According to r²SCAN, N on P's site next to Si on Ga's site in zinc-blende GaP in F-43m (charge -1) (remark: such values missed their lab check, which had only other elements; one k-point can split like atoms by about 0.3 eV) has a ΔE<sub>B</sub>(P 2p) relative to the perfect crystal (initial state, mean of 2 atoms 2.6 Å from the defect centre) of -0.05 eV, an initial-state P 2p core-level shift ΔE<sub>B</sub> with respect to the perfect crystal for the atom at 2.7 Å from the defect centre of -1.01 eV, a ΔE<sub>B</sub>(Ga 2p) relative to the perfect crystal (initial state, mean of 2 atoms 2.8 Å from the defect centre) of -0.23 eV, an initial-state Ga 2p core-level shift ΔE<sub>B</sub> with respect to the perfect crystal for the atom at 2.9 Å from the defect centre of -0.39 eV, a Ga 2p BE(defective) − BE(pristine), initial state only, 2-atom mean for the lower-valued of 2 kinds of site at 4.0 Å from the defect centre of -0.51 eV and an initial-state Ga 2p core-level binding energy shift relative to the pristine crystal, averaged over 2 atoms at 4.0 Å from the defect center (higher value of 2 inequivalent site types at that distance) of -0.34 eV.